With HSE06 hybrid DFT, we obtain for NbCu$_2$LaBa$_2$O$_8$ (I4/mcm) a largest magnitude of the magnetisation integrated over one Cu-centred atomic sphere of 0.68 μ_B.

With HSE06 hybrid DFT, we obtain for HgCr$_2$P$_4$O$_{14}$ (P-1) a largest magnitude of the magnetisation integrated over one Cr-centred atomic sphere of 2.43 μ_B.